Computed values

With r2SCAN, we obtain for Ba dissolved in Cu a change in stacking fault energy per unit solute concentration of -7.21 mJ/m² per at.%, a solute-free stacking fault energy of 51.1 mJ/m² and a solute relaxation volume of 25.4 Å3.